DFT-HSE06 predicts that Zr4LiC2Bi [#187] has a calculated band gap of 0.00 eV.